Compound  Space group  System  Method  Remark  A_iso(⁶⁹Ga) [MHz]  Dipolar hyperfine coupling T(⁶⁹Ga) (A∥ = A_iso + 2T) [MHz]
wurtzite GaN  P6_3mc, #186  fluorine-manganese pair (F_N–Mn_Ga), charge -1, spin 5/2, about C1 symmetry, nucleus: Ga with 4 N at 1.92 to 1.95 Å, 3.24 Å from the atom with the most spin  PBEsol on HSE06 geometries  the isotropic part lacks core polarization  14.1  0.77